When the reaction O-H* + TiI4 → O-TiI3* + HI at a full inhibitor layer of (dimethylamino)trimethylsilane (bound by SiMe3(NMe2) + H* → SiC3H9* + C2H7N; 2.8 per nm²) on a-SiO2 slab with 4.1 surface OH per nm² (lateral cell area 1.45 nm², under 10 Pa of gas) is calculated with transition-state theory on r²SCAN+rVV10 (remark: not checked against measurements; one patch of a glass that a learned potential made; the slab has a lower form; with estimated vibrations), the Ea(from adsorbed state, 400 °C) in the Arrhenius rate law is 2.31 eV, the log10 of the pre-exponential factor for the reaction from the adsorbed state in s⁻¹ at 400 °C is 11.7, the log10 k_fwd (k_fwd in s⁻¹, adsorbed reactant) at 400 °C is -5.7, the log10 of the backward rate constant (s⁻¹) at 400 °C is 7.4 and the log10 of the fraction of impinging molecules that react at 400 °C is -20.6.
We ran transition-state theory on r²SCAN+rVV10 on the reaction Mo(C6H6)2 → C12H11Mo* + H* (by C-H scission) at a full inhibitor layer of butanethiol (bound by BuSH → C4H9S* + ½ H2; 6.1 per nm²) on bare (110) face of tungsten (lateral cell area 1.48 nm², under 10 Pa of gas) (remark: not checked against measurements; from a constrained structure, not a true saddle; the inhibitors move aside, over an unknown barrier; with estimated vibrations) and found that its Ea(from adsorbed state, 250 °C) in the Arrhenius rate law is 6.26 eV, its log10 of the pre-exponential factor for the reaction from the adsorbed state in s⁻¹ at 250 °C is 11.9 and its log10 k_fwd (k_fwd in s⁻¹, adsorbed reactant) at 250 °C is -48.3.
We ran transition-state theory on HSE06-D3(BJ)//r²SCAN+rVV10 on the reaction O-H* + Hf(MeCp)2Me2 → O-Hf(MeCp)2Me* + CH4 (Hf(MeCp)2Me2 = dimethylbis(methylcyclopentadienyl)hafnium) at a full inhibitor layer of acetylacetone (enol) (bound by Hacac + OH* → C5H7O2* + H2O; 3.3 per nm²), less one molecule per cell, on a-HfO2 slab with 6.7 surface OH per nm² (lateral cell area 1.19 nm², under 10 Pa of gas) (remark: not checked against measurements; a surface atom is drawn up, over an unknown barrier; an unconfirmed saddle; one patch of a glass that a learned potential made; with estimated vibrations) and found that its Ea(from adsorbed state, 250 °C) in the Arrhenius rate law is 1.83 eV, its log10 k_fwd (k_fwd in s⁻¹, adsorbed reactant) at 250 °C is -6.4, its log10 of the backward rate constant (s⁻¹) at 250 °C is -10.9 and its log10 of the fraction of impinging molecules that react at 250 °C is -18.1.
When the reaction C4H10O3P* + H2O → BuPO3H2 + OH* at a full inhibitor layer of butylphosphonic acid (bound by BuPO3H2 → PC4H10O3* + ½ H2; 5.6 per nm²) on clean TiN(100) surface (lateral cell area 1.78 nm², under 10 Pa of gas) is calculated with transition-state theory on optB88-vdW//r²SCAN+rVV10 (remark: r2SCAN+rVV10 missed its lab check on layers' densities and losses; a higher saddle may lie on the way; its electronic state is in doubt), the Ea(from adsorbed state, 250 °C) in the Arrhenius rate law is 1.72 eV and the log10 k_fwd (k_fwd in s⁻¹, adsorbed reactant) at 250 °C is -6.6.
When the reaction Hf(NMe2)4 → C8H23HfN4* + H* (by C-H scission, on the surface's metal atoms; Hf(NMe2)4 = tetrakis(dimethylamido)hafnium) at a full inhibitor layer of aniline (bound by aniline → C6H6N* + ½ H2; 4.0 per nm²), less one molecule per cell, on ruthenium (0001) surface with an ordered (2×2) oxygen adlayer in hcp hollows at 1/4 monolayer coverage (lateral cell area 1.76 nm², under 10 Pa of gas) is calculated with transition-state theory on r²SCAN+rVV10 (remark: not checked against measurements; with estimated vibrations), the Ea(from adsorbed state, 250 °C) in the Arrhenius rate law is 0.82 eV, the log10 of the pre-exponential factor for the reaction from the adsorbed state in s⁻¹ at 250 °C is 9.7, the log10 k_fwd (k_fwd in s⁻¹, adsorbed reactant) at 250 °C is 1.8, the log10 of the backward rate constant (s⁻¹) at 250 °C is 12.2 and the log10 of the fraction of impinging molecules that react at 250 °C is -7.0.
When the reaction [C2H3O2]* + Ru(chd)(CO)3 → [C2H3O2]Ru(chd)(CO)2* + CO (Ru(chd)(CO)3 = tricarbonyl(1,3-cyclohexadiene)ruthenium) at a full inhibitor layer of acetic acid (bound by AcOH → C2H3O2* + ½ H2; 6.7 per nm²) on bare (111) face of copper (lateral cell area 1.48 nm², under 10 Pa of gas) is calculated with transition-state theory on optB88-vdW//r²SCAN+rVV10 (remark: not checked against measurements; an unconfirmed saddle; with estimated vibrations), the Ea(from adsorbed state, 250 °C) in the Arrhenius rate law is 1.95 eV, the log10 k_fwd (k_fwd in s⁻¹, adsorbed reactant) at 250 °C is -4.8, the log10 of the backward rate constant (s⁻¹) at 250 °C is 7.1 and the log10 of the fraction of impinging molecules that react at 250 °C is -19.0.
When the reaction RuCp2 → Ru(C5H5)* + C5H5* (RuCp2 = bis(cyclopentadienyl)ruthenium) on bare amorphous Al2O3 surface (lateral cell area 1.11 nm², under 10 Pa of gas) is calculated with transition-state theory on optB88-vdW//r²SCAN+rVV10 (remark: r2SCAN+rVV10 missed its lab check on sticking probabilities; a lower path may exist; includes a rearrangement of the surface; one patch of a glass that a learned potential made), the Ea(from adsorbed state, 250 °C) in the Arrhenius rate law is 2.48 eV, the log10 k_fwd (k_fwd in s⁻¹, adsorbed reactant) at 250 °C is -9.9 and the log10 of forward reaction events per site per second at 250 °C, disregarding the reverse reaction is -11.0.